{"compound": "ZrAgZn", "space_group": "C2/m", "method": "r²SCAN", "density of states at the Fermi energy [per eV per atom]": 0.58}
{"compound": "SrLaNiRuO6", "space_group": "Pc", "method": "r2SCAN+U", "electron DOS mass m_de [m_e]": 7.9, "conduction-band effective DOS at 300 K [cm⁻³]": 5.6e+20, "E(next same-spin CB) − E(lowest CB) [eV]": 0.00, "hole eff. mass [m_e]": 8.0, "density of states effective mass of holes [m_e]": 10, "valence-band effective DOS at 300 K [cm⁻³]": 8e+20}